Calculated properties

* Ti4V3C3N4 (space group R3m), Sn substituting for Ti (site 1 of 4), 25% Sn: r²SCAN+SOC density of states within about 0.4 eV of the Fermi energy 0.447 states/eV per atom
* edgarite (FeNb₃S₆), neutral Nb vacancy (VNb) (site 1 of 2), 40-atom cell: r²SCAN (remark: doubtful: the run may have ended in a false, metastable or unconverged electronic or spin state) density of states within about 0.4 eV of the Fermi energy 0.362 states/eV per atom, spin polarization P close to the Fermi level -27.26 %, total spin magnetic moment of the cell 16.71 μ_B, largest on-site spin moment 3.464 μ_B
* hexagonal Zr₃CaN₄ (space group P6₃/mmc, No. 194), Ti incorporated on the Zr sublattice (TiZr) (site 2 of 2), 1 in 18: GGA-PBEsol density of states within about 0.4 eV of the Fermi energy 0.256 states/eV per atom
* orthorhombic RhTaSi (space group Pnma, No. 62), Ag incorporated on the Rh sublattice (AgRh), 25% Ag: TPSS density of states within about 0.4 eV of the Fermi energy 0.456 states/eV per atom
* Cu6Zn5Ge (space group P2/m), Co substituting for Cu (next to 4 Cu, 2 Ge and 6 Zn), 1 in 12: r²SCAN+rVV10 (remark: doubtful: the cells may differ in a second way, such as a distortion that only some of them made, so their differences needn't come from the stated change) density of states within about 0.4 eV of the Fermi energy 0.268 states/eV per atom
* In4Se3S2 (space group C2/m): rMS-RPBEl density of states within about 0.4 eV of the Fermi energy 0.238 states/eV per atom
* Ca2GaAl (space group Cmcm): HISS density of states within about 0.4 eV of the Fermi energy 0.432 states/eV per atom
* Hf3V8Mo (space group Cm), neutral Hf vacancy (next to 3 Hf, 1 Mo and 12 V), 36-atom cell: HSE density of states within about 0.4 eV of the Fermi energy 0.901 states/eV per atom
* tetragonal Pt₄GeSi (space group P4/mmm, No. 123): HSEsol density of states within about 0.4 eV of the Fermi energy 0.208 states/eV per atom
* tetragonal In₁₁Ti₅ (space group P4mm, No. 99), Zn incorporated on the In sublattice (ZnIn) (site 6 of 7), 1 in 22: r²SCAN density of states within about 0.4 eV of the Fermi energy 0.510 states/eV per atom
* triclinic Nb₅Ta₈ (space group P1̄, No. 2), neutral Ta vacancy (VTa) (site 3 of 4), 26-atom cell: r²SCAN+D3(BJ) density of states within about 0.4 eV of the Fermi energy 1.283 states/eV per atom
* Pt4Pd5In4 (space group P-1), Ga substituting for In, 1 in 8: r²SCAN+SOC density of states within about 0.4 eV of the Fermi energy 0.415 states/eV per atom
* tetragonal GaIr₂Mg₂ (space group P4/mbm, No. 127), neutral Mg vacancy (VMg), 40-atom cell: vdW-DF-C09 density of states within about 0.4 eV of the Fermi energy 0.221 states/eV per atom
* La2Rh3Au (space group R-3m), Cu substituting for Rh, 1 in 12: r²SCAN+SOC density of states within about 0.4 eV of the Fermi energy 0.614 states/eV per atom
* tetragonal Ni₄SrP₂ (space group P4₂/mnm, No. 136): HSE density of states within about 0.4 eV of the Fermi energy 0.486 states/eV per atom
* V6MoRu (space group P4/mmm), Ti substituting for V (site 1 of 3), 1 in 24: r²SCAN density of states within about 0.4 eV of the Fermi energy 1.076 states/eV per atom
* orthorhombic Sn₂In₂AlPtSr₃ (space group Amm2, No. 38): GGA-PBEsol density of states within about 0.4 eV of the Fermi energy 0.441 states/eV per atom, ΔH_mix relative to Sr₃PtIn₃Sn₂ (P6̄2m) and Sr₃PtAl₃Sn₂ (P6̄2m) -1.545 meV/atom
* PtSeTe (space group P-3m1): DFT-LDA density of states within about 0.4 eV of the Fermi energy 0.357 states/eV per atom
* trigonal Al₃Pt₂ (space group P3̄m1, No. 164), Co incorporated on the Al sublattice (CoAl) (6-fold site), 1 in 18: r²SCAN density of states within about 0.4 eV of the Fermi energy 0.212 states/eV per atom, spin polarization P close to the Fermi level -4.25 %, total spin magnetic moment of the cell 2.366 μ_B, largest on-site spin moment 2.156 μ_B
* monoclinic Au₂Ag₄Pd₃Mn₂ (space group C2/m, No. 12): r²SCAN density of states within about 0.4 eV of the Fermi energy 0.334 states/eV per atom, spin polarization P close to the Fermi level -17.73 %, largest on-site spin moment 4.379 μ_B, ΔH_mix relative to Mn₂Pd₃Au₆ (C2/m) and Mn₂Pd₃Ag₆ (C2/m) -25.25 meV/atom
* orthorhombic WRuO₅ (space group Pmma, No. 51), neutral O vacancy (VO) (next to 2 Ru and 1 W), 28-atom cell: MS0 density of states within about 0.4 eV of the Fermi energy 0.195 states/eV per atom
* triclinic Ga₂LaSr (space group P1̄, No. 2): HSE density of states within about 0.4 eV of the Fermi energy 0.524 states/eV per atom
* tetragonal Ni₃IrZr₂Si₄ (space group P4̄m2, No. 115), Hf incorporated on the Zr sublattice (HfZr), 1 in 8: vdW-DF-cx density of states within about 0.4 eV of the Fermi energy 0.420 states/eV per atom
* monoclinic ZnRhMg (space group Pm, No. 6): r²SCAN density of states within about 0.4 eV of the Fermi energy 0.254 states/eV per atom